Computed values

[a learned potential (on structures that it relaxed and DFT didn't)] GdO16V4Y3 (C222), ion: Li, by: interstitial, directions: 1: migration barrier for interstitial Li along the easiest path, by a learned potential = 0.09 eV